InAlSbAs in P3m1, (11-20) surface, 4.3 Å film by HISS -> computed min. direct gap 2.579 eV